DFT results

Formula & Symmetry & Functional & Remark & net spin moment [μB per atom] \\
\hline
hexagonal Y$_5$Bi$_3$F & P6$_3$/mcm, hexagonal & r²SCAN & the magnetic order is undecided & 0.00 \\